Simulation summary

Formula & Case & Functional & Remark & Result \\
\hline
amorphous gallium-zinc oxide (1:1 Ga:Zn) & Ga atom (neighbours O at 1.82, 1.92 and 1.92 Å; nearest metal Zn at 3.06 Å; 1.77 Å from the defect) with the most spin in its sphere at an O vacancy (charge +1; the missing O was bonded to 2 Ga and 1 Zn; nearest metals Ga at 1.8 Å, Zn at 2.2 Å, Ga at 2.9 Å, Zn at 2.9 Å and Ga at 3.2 Å) & LAK on r2SCAN geometries & a learned potential made the glass; this form is never the stable one in HSE06 & s-orbital spin population in the atom's PAW sphere 0.140 electrons; p spin population ρ_p inside the atom's PAW sphere 0.120 electrons; d-orbital spin population in the atom's PAW sphere 0.000 electrons \\
amorphous indium-gallium oxide (1:2 In:Ga) & H atom (neighbours Ga at 1.67 Å (which has 4 O), In at 2.04 Å (5 O); nearest O at 2.48 and 2.49 Å) at an O vacancy holding one H (charge 0; as H on metal; the missing O was bonded to 3 In and 1 Ga; nearest metals Ga at 1.8 Å, In at 2.2 Å, In at 2.4 Å, In at 2.8 Å and Ga at 3.0 Å) & HSE06 on r2SCAN geometries & a learned potential made the glass; this form is never the stable one in HSE06 & s-orbital spin population in the atom's PAW sphere 0.006 electrons \\
InGaZnO4 (amorphous) & O atom (neighbours Ga at 1.84 Å (which has 3 O), Ga at 1.84 Å (4 O), In at 2.27 Å (5 O); 2.92 Å from the defect) at an O vacancy (charge +1; the missing O was bonded to 1 In, 2 Ga and 1 Zn; nearest metals Ga at 2.0 Å, In at 2.4 Å, Ga at 2.5 Å, Ga at 2.8 Å and Zn at 2.9 Å) & HSE06 on r2SCAN geometries & a learned potential made the glass; it may ionize in a larger cell; this form is never the stable one in HSE06 & s-orbital spin population in the atom's PAW sphere 0.007 electrons; p spin population ρ_p inside the atom's PAW sphere 0.047 electrons \\
non-crystalline In–Ga–Zn oxide with [In]:[Ga]:[Zn] = 4:2:3 & In atom (neighbours O at 2.12, 2.16, 2.19, 2.20, 2.30 and 2.60 Å; nearest metal In at 3.33 Å; 6.97 Å from the defect) at an O vacancy (charge +1; the missing O was bonded to 2 In and 2 Zn; nearest metals In at 2.0 Å, Zn at 2.2 Å, Zn at 2.6 Å, In at 3.2 Å and In at 3.5 Å) & LAK on r2SCAN geometries & a learned potential made the glass; it may ionize in a larger cell; this form is never the stable one in HSE06 & s-orbital spin population in the atom's PAW sphere 0.005 electrons; p spin population ρ_p inside the atom's PAW sphere 0.001 electrons; d-orbital spin population in the atom's PAW sphere 0.000 electrons \\
non-crystalline In–Ga–Zn oxide with [In]:[Ga]:[Zn] = 3:2:1 & In atom (neighbours O at 2.03, 2.05, 2.10 and 2.10 Å; nearest metal Zn at 3.08 Å; 2.24 Å from the defect) at an O vacancy (charge +1; the missing O was bonded to 3 In; nearest metals In at 2.1 Å, In at 2.2 Å, In at 2.3 Å, Ga at 3.0 Å and Ga at 3.4 Å) & r2SCAN & a learned potential made the glass; it may ionize in a larger cell; this form is never the stable one in HSE06 & s-orbital spin population in the atom's PAW sphere 0.010 electrons; p spin population ρ_p inside the atom's PAW sphere 0.007 electrons; d-orbital spin population in the atom's PAW sphere 0.005 electrons \\
amorphous In-Ga-Zn oxide (In:Ga:Zn = 1:3:6) & O atom (neighbours Ga at 1.85 Å (which has 4 O), Ga at 1.86 Å (3 O), Zn at 2.07 Å (5 O); 3.06 Å from the defect) at an O vacancy (charge +1; the missing O was bonded to 2 Ga and 1 Zn; nearest metals Ga at 1.1 Å, Ga at 2.1 Å, Zn at 2.4 Å, Zn at 3.1 Å and Zn at 3.6 Å) & LAK on r2SCAN geometries & a learned potential made the glass; this form is never the stable one in HSE06 & s-orbital spin population in the atom's PAW sphere 0.004 electrons; p spin population ρ_p inside the atom's PAW sphere 0.080 electrons \\
amorphous indium-zinc oxide (1:3 In:Zn) & Zn atom (neighbours O at 1.94, 1.98, 2.02 and 2.06 Å; nearest metal Zn at 2.64 Å; 3.96 Å from the defect) at an O vacancy holding two H (charge +1; as two H on metals; the missing O was bonded to 1 In and 3 Zn; nearest metals In at 1.9 Å, Zn at 2.1 Å, Zn at 2.2 Å, Zn at 2.4 Å and In at 3.3 Å) & r2SCAN & a learned potential made the glass; the structure isn't a minimum in HSE06; this form is never the stable one in HSE06 & s-orbital spin population in the atom's PAW sphere -0.003 electrons; p spin population ρ_p inside the atom's PAW sphere -0.001 electrons; d-orbital spin population in the atom's PAW sphere 0.011 electrons \\
amorphous gallium-zinc oxide (1:5 Ga:Zn) & Ga atom (neighbours O at 1.82, 1.84, 1.86 and 1.88 Å; nearest metal Zn at 2.80 Å; 2.32 Å from the defect) at an O vacancy (charge +1; the missing O was bonded to 1 Ga and 3 Zn; nearest metals Zn at 1.4 Å, Zn at 2.1 Å, Zn at 2.2 Å, Ga at 2.3 Å and Zn at 3.4 Å) & r2SCAN & a learned potential made the glass; this form is never the stable one in HSE06 & s-orbital spin population in the atom's PAW sphere -0.002 electrons; p spin population ρ_p inside the atom's PAW sphere -0.003 electrons; d-orbital spin population in the atom's PAW sphere 0.001 electrons \\
amorphous indium-gallium oxide (1:5 In:Ga) & O atom (neighbours Ga at 1.91 Å (which has 4 O), Ga at 1.92 Å (4 O), In at 2.12 Å (5 O); 1.93 Å from the defect) at an O vacancy (charge +1; the missing O was bonded to 1 In and 2 Ga; nearest metals Ga at 1.6 Å, Ga at 1.7 Å, In at 2.6 Å, Ga at 3.3 Å and In at 3.7 Å) & HSE06 on r2SCAN geometries & a learned potential made the glass; this form is never the stable one in HSE06 & s-orbital spin population in the atom's PAW sphere 0.009 electrons; p spin population ρ_p inside the atom's PAW sphere 0.042 electrons \\
amorphous indium-zinc oxide (5:1 In:Zn) & In atom (neighbours O at 2.03, 2.08, 2.13, 2.19 and 2.29 Å; nearest metal In at 3.03 Å; 4.98 Å from the defect) at an O vacancy holding one H (charge 0; as H on metal; the missing O was bonded to 3 In and 1 Zn; nearest metals Zn at 2.1 Å, In at 2.1 Å, In at 2.2 Å, In at 2.4 Å and In at 3.4 Å) & HSE06 on r2SCAN geometries & a learned potential made the glass; it may ionize in a larger cell; this form is never the stable one in HSE06 & s-orbital spin population in the atom's PAW sphere 0.001 electrons; p spin population ρ_p inside the atom's PAW sphere 0.002 electrons; d-orbital spin population in the atom's PAW sphere 0.003 electrons \\
amorphous In-Zn oxide (In:Zn = 1:1) & O atom (neighbours Zn at 1.99 Å (which has 4 O), Zn at 2.01 Å (4 O), Zn at 2.02 Å (3 O), In at 2.16 Å (6 O); 2.89 Å from the defect) at an O vacancy (charge +1; the missing O was bonded to 1 In and 2 Zn; nearest metals Zn at 1.7 Å, Zn at 1.9 Å, In at 2.4 Å, In at 3.4 Å and Zn at 3.6 Å) & HSE06 on r2SCAN geometries & a learned potential made the glass; it may ionize in a larger cell; this form is never the stable one in HSE06 & s-orbital spin population in the atom's PAW sphere 0.004 electrons; p spin population ρ_p inside the atom's PAW sphere 0.028 electrons \\
non-crystalline In–Ga–Zn oxide with [In]:[Ga]:[Zn] = 1:2:1 & O atom (neighbours Ga at 1.83 Å (which has 3 O), Ga at 1.87 Å (4 O), Zn at 2.02 Å (4 O); 3.07 Å from the defect) at an O vacancy (charge +1; the missing O was bonded to 3 Ga; nearest metals Ga at 1.7 Å, Ga at 1.9 Å, Ga at 2.6 Å, Ga at 3.4 Å and Zn at 3.4 Å) & LAK on r2SCAN geometries & a learned potential made the glass; this form is never the stable one in HSE06 & s-orbital spin population in the atom's PAW sphere 0.004 electrons; p spin population ρ_p inside the atom's PAW sphere 0.075 electrons \\
amorphous In-Ga-Zn oxide (In:Ga:Zn = 2:3:1) & Zn atom (neighbours O at 1.85, 1.96 and 2.06 Å; nearest metal Zn at 2.57 Å; 1.89 Å from the defect) with the most spin in its sphere at an O vacancy (charge +1; the missing O was bonded to 1 In, 1 Ga and 2 Zn; nearest metals Zn at 1.9 Å, Zn at 1.9 Å, Ga at 2.0 Å, In at 2.4 Å and In at 3.3 Å) & r2SCAN & a learned potential made the glass; the structure isn't a minimum in HSE06; this form is never the stable one in HSE06 & s-orbital spin population in the atom's PAW sphere 0.059 electrons; p spin population ρ_p inside the atom's PAW sphere 0.064 electrons; d-orbital spin population in the atom's PAW sphere 0.007 electrons \\
non-crystalline In–Ga–Zn oxide with [In]:[Ga]:[Zn] = 2:1:2 & H atom (neighbours Zn at 1.70 Å (which has 4 O); nearest O at 2.32 and 2.50 Å) with the most spin in its sphere at interstitial H (charge 0; as H on metal; nearest metals Zn at 1.7 Å, Zn at 2.8 Å, Ga at 2.9 Å, In at 3.2 Å and In at 3.3 Å) & LAK on r2SCAN geometries & a learned potential made the glass; the structure isn't a minimum in HSE06; this form is never the stable one in HSE06 & s-orbital spin population in the atom's PAW sphere 0.255 electrons \\
non-crystalline In–Ga–Zn oxide with [In]:[Ga]:[Zn] = 1:1:2 & Zn atom (neighbours O at 1.84, 1.91 and 2.01 Å; nearest metal Zn at 2.90 Å; 1.96 Å from the defect) at an O vacancy (charge +1; the missing O was bonded to 2 In and 2 Zn; nearest metals Zn at 2.0 Å, In at 2.1 Å, In at 2.3 Å, Zn at 2.4 Å and In at 3.2 Å) & LAK on r2SCAN geometries & a learned potential made the glass; this form is never the stable one in HSE06 & s-orbital spin population in the atom's PAW sphere 0.004 electrons; p spin population ρ_p inside the atom's PAW sphere 0.018 electrons; d-orbital spin population in the atom's PAW sphere 0.018 electrons \\
non-crystalline In–Ga–Zn oxide with [In]:[Ga]:[Zn] = 5:1:6 & H atom (neighbours Zn at 1.67 Å (which has 3 O), Zn at 1.73 Å (4 O); nearest O at 2.38 and 2.52 Å) with the most spin in its sphere at interstitial H (charge 0; as H on metal; nearest metals Zn at 1.7 Å, Zn at 1.7 Å, In at 3.0 Å, Ga at 3.3 Å and Zn at 3.7 Å) & LAK on r2SCAN geometries & a learned potential made the glass; the structure isn't a minimum in HSE06; this form is never the stable one in HSE06 & s-orbital spin population in the atom's PAW sphere 0.136 electrons \\
amorphous indium-gallium oxide (1:1 In:Ga) & O atom (neighbours Ga at 2.10 Å (which has 4 O), In at 2.13 Å (6 O), In at 2.28 Å (5 O), In at 2.29 Å (7 O); 3.08 Å from the defect) at an O vacancy (charge +1; the missing O was bonded to 1 In and 2 Ga; nearest metals Ga at 1.7 Å, Ga at 1.7 Å, In at 2.6 Å, In at 3.6 Å and In at 3.9 Å) & r2SCAN & a learned potential made the glass; this form is never the stable one in HSE06 & s-orbital spin population in the atom's PAW sphere 0.005 electrons; p spin population ρ_p inside the atom's PAW sphere 0.053 electrons \\
amorphous gallium-zinc oxide (2:1 Ga:Zn) & Ga atom (neighbours O at 1.86, 1.89, 1.95, 1.95 and 1.99 Å; nearest metal Ga at 2.81 Å; 4.81 Å from the defect) at an O vacancy (charge +1; the missing O was bonded to 2 Ga and 1 Zn; nearest metals Zn at 1.9 Å, Ga at 2.1 Å, Ga at 2.3 Å, Ga at 3.5 Å and Zn at 3.8 Å) & LAK on r2SCAN geometries & a learned potential made the glass; this form is never the stable one in HSE06 & s-orbital spin population in the atom's PAW sphere 0.002 electrons; p spin population ρ_p inside the atom's PAW sphere 0.003 electrons; d-orbital spin population in the atom's PAW sphere 0.001 electrons \\
amorphous indium-zinc oxide (1:5 In:Zn) & Zn atom (neighbours O at 1.97, 2.00 and 2.11 Å; nearest metal Zn at 2.48 Å; 1.69 Å from the defect) at an O vacancy (charge +1; the missing O was bonded to 1 In and 3 Zn; nearest metals Zn at 1.7 Å, Zn at 2.3 Å, Zn at 2.4 Å, In at 2.6 Å and Zn at 3.3 Å) & LAK on r2SCAN geometries & a learned potential made the glass; this form is never the stable one in HSE06 & s-orbital spin population in the atom's PAW sphere 0.060 electrons; p spin population ρ_p inside the atom's PAW sphere 0.045 electrons; d-orbital spin population in the atom's PAW sphere 0.017 electrons \\
amorphous indium-gallium oxide (3:1 In:Ga) & O atom (neighbours In at 2.12 Å (which has 5 O), In at 2.21 Å (5 O), In at 2.34 Å (5 O), In at 2.36 Å (6 O); 3.26 Å from the defect) at an O vacancy (charge +1; the missing O was bonded to 1 In and 2 Ga; nearest metals Ga at 1.7 Å, In at 2.1 Å, Ga at 2.4 Å, Ga at 2.7 Å and Ga at 3.5 Å) & LAK on r2SCAN geometries & a learned potential made the glass; this form is never the stable one in HSE06 & s-orbital spin population in the atom's PAW sphere 0.005 electrons; p spin population ρ_p inside the atom's PAW sphere 0.050 electrons \\
non-crystalline In–Ga–Zn oxide with [In]:[Ga]:[Zn] = 3:1:1 & In atom (neighbours O at 2.08, 2.08, 2.11, 2.28, 2.37 and 2.60 Å; nearest metal Zn at 3.09 Å; 4.84 Å from the defect) at an O vacancy (charge +1; the missing O was bonded to 2 In and 1 Ga; nearest metals Ga at 1.8 Å, In at 2.0 Å, In at 2.9 Å, In at 3.3 Å and Zn at 3.3 Å) & r2SCAN & a learned potential made the glass; this form is never the stable one in HSE06 & s-orbital spin population in the atom's PAW sphere 0.005 electrons; p spin population ρ_p inside the atom's PAW sphere 0.001 electrons; d-orbital spin population in the atom's PAW sphere 0.000 electrons \\
non-crystalline In–Ga–Zn oxide with [In]:[Ga]:[Zn] = 10:1:1 & In atom (neighbours O at 2.08, 2.15, 2.16 and 2.18 Å; nearest metal In at 2.99 Å; 2.9 Å from the defect) with the most spin in its sphere at an O vacancy holding one H (charge 0; as H on metal; the missing O was bonded to 4 In; nearest metals In at 1.9 Å, In at 2.3 Å, Zn at 2.6 Å, In at 2.8 Å and In at 2.9 Å) & LAK on r2SCAN geometries & a learned potential made the glass; it may ionize in a larger cell; this form is never the stable one in HSE06 & s-orbital spin population in the atom's PAW sphere 0.097 electrons; p spin population ρ_p inside the atom's PAW sphere 0.086 electrons; d-orbital spin population in the atom's PAW sphere 0.007 electrons \\
amorphous In-Ga-Zn oxide (In:Ga:Zn = 1:3:2) & O atom (neighbours Ga at 1.90 Å (which has 3 O), Ga at 1.92 Å (5 O), Zn at 2.04 Å (4 O); 3.08 Å from the defect) at an O vacancy holding one H (charge 0; as H on metal; the missing O was bonded to 2 Ga and 1 Zn; nearest metals Ga at 1.6 Å, Ga at 1.9 Å, Zn at 2.2 Å, Ga at 3.2 Å and Ga at 3.3 Å) & LAK on r2SCAN geometries & a learned potential made the glass; this form is never the stable one in HSE06 & s-orbital spin population in the atom's PAW sphere 0.006 electrons; p spin population ρ_p inside the atom's PAW sphere 0.081 electrons \\
amorphous In-Ga-Zn oxide (In:Ga:Zn = 2:1:1) & O atom (neighbours Ga at 1.98 Å (which has 3 O), In at 2.17 Å (5 O), Zn at 2.17 Å (3 O), In at 2.21 Å (6 O); 2.8 Å from the defect) at an O vacancy holding one H (charge 0; as H on metal; the missing O was bonded to 3 In and 1 Zn; nearest metals Ga at 1.7 Å, In at 1.8 Å, In at 2.3 Å, Zn at 2.9 Å and In at 3.6 Å) & LAK on r2SCAN geometries & a learned potential made the glass; this form is never the stable one in HSE06 & s-orbital spin population in the atom's PAW sphere 0.009 electrons; p spin population ρ_p inside the atom's PAW sphere 0.062 electrons \\
Ga2O3 (amorphous) & O atom (neighbours Ga at 1.84 Å (which has 3 O), Ga at 1.91 Å (5 O), Ga at 1.92 Å (4 O); 2.51 Å from the defect) at an O vacancy (charge +1; the missing O was bonded to 3 Ga; nearest metals Ga at 1.7 Å, Ga at 1.9 Å, Ga at 2.1 Å, Ga at 3.0 Å and Ga at 3.5 Å) & r2SCAN & a learned potential made the glass; this form is never the stable one in HSE06 & s-orbital spin population in the atom's PAW sphere 0.007 electrons; p spin population ρ_p inside the atom's PAW sphere 0.046 electrons \\
amorphous indium-gallium oxide (2:1 In:Ga) & Ga atom (neighbours O at 1.81, 1.82 and 1.84 Å; nearest metal In at 3.20 Å; 1.93 Å from the defect) with the most spin in its sphere at an O vacancy (charge +1; the missing O was bonded to 2 In and 1 Ga; nearest metals Ga at 1.9 Å, In at 2.0 Å, In at 2.7 Å, In at 3.3 Å and In at 3.5 Å) & HSE06 on r2SCAN geometries & a learned potential made the glass; it may ionize in a larger cell; this form is never the stable one in HSE06 & s-orbital spin population in the atom's PAW sphere 0.061 electrons; p spin population ρ_p inside the atom's PAW sphere 0.082 electrons; d-orbital spin population in the atom's PAW sphere 0.011 electrons \\
non-crystalline In–Ga–Zn oxide with [In]:[Ga]:[Zn] = 3:1:2 & H atom (neighbours Zn at 1.75 Å (which has 4 O), Zn at 1.90 Å (4 O); nearest O at 2.20 and 2.38 Å) with the most spin in its sphere at interstitial H (charge 0; as H on metal; nearest metals Zn at 1.7 Å, Zn at 1.9 Å, In at 2.7 Å, Ga at 3.1 Å and In at 3.3 Å) & r2SCAN & a learned potential made the glass; the structure isn't a minimum in HSE06; this form is never the stable one in HSE06 & s-orbital spin population in the atom's PAW sphere 0.212 electrons \\
non-crystalline In–Ga–Zn oxide with [In]:[Ga]:[Zn] = 1:4:1 & Ga atom (neighbours O at 1.85, 1.91, 1.92 and 2.03 Å; H at 1.87 Å; nearest metal Ga at 2.86 Å; 1.87 Å from the defect) at an O vacancy holding two H (charge +1; as H2; the missing O was bonded to 1 In and 2 Ga; nearest metals Ga at 2.1 Å, In at 2.5 Å, Ga at 2.6 Å, Ga at 2.9 Å and Ga at 3.4 Å) & r2SCAN & a learned potential made the glass; this form is never the stable one in HSE06 & s-orbital spin population in the atom's PAW sphere 0.032 electrons; p spin population ρ_p inside the atom's PAW sphere 0.055 electrons; d-orbital spin population in the atom's PAW sphere 0.017 electrons \\
amorphous gallium-zinc oxide (1:2 Ga:Zn) & Zn atom (neighbours O at 1.84, 1.85 and 1.94 Å; nearest metal Zn at 2.74 Å; 2.49 Å from the defect) at an O vacancy (charge +1; the missing O was bonded to 1 Ga and 2 Zn; nearest metals Zn at 1.7 Å, Ga at 1.9 Å, Zn at 2.5 Å, Zn at 3.4 Å and Zn at 3.4 Å) & r2SCAN & a learned potential made the glass; this form is never the stable one in HSE06 & s-orbital spin population in the atom's PAW sphere -0.001 electrons; p spin population ρ_p inside the atom's PAW sphere 0.000 electrons; d-orbital spin population in the atom's PAW sphere 0.004 electrons \\
amorphous gallium-zinc oxide (5:1 Ga:Zn) & Ga atom (neighbours O at 1.91, 1.92, 2.00 and 2.02 Å; nearest metal Ga at 2.87 Å; 1.79 Å from the defect) with the most spin in its sphere at an O vacancy (charge +1; the missing O was bonded to 2 Ga and 1 Zn; nearest metals Ga at 1.8 Å, Ga at 2.1 Å, Zn at 2.4 Å, Ga at 2.8 Å and Ga at 3.2 Å) & r2SCAN & a learned potential made the glass; this form is never the stable one in HSE06 & s-orbital spin population in the atom's PAW sphere 0.123 electrons; p spin population ρ_p inside the atom's PAW sphere 0.067 electrons; d-orbital spin population in the atom's PAW sphere 0.005 electrons \\
amorphous In-Zn oxide (In:Zn = 1:2) & Zn atom (neighbours O at 1.91, 1.94 and 1.94 Å; nearest metal In at 2.99 Å; 2.21 Å from the defect) at an O vacancy (charge +1; the missing O was bonded to 2 In and 2 Zn; nearest metals In at 1.7 Å, Zn at 2.2 Å, Zn at 2.5 Å, In at 2.6 Å and Zn at 2.9 Å) & HSE06 on r2SCAN geometries & a learned potential made the glass; it may ionize in a larger cell; this form is never the stable one in HSE06 & s-orbital spin population in the atom's PAW sphere 0.014 electrons; p spin population ρ_p inside the atom's PAW sphere 0.027 electrons; d-orbital spin population in the atom's PAW sphere 0.014 electrons \\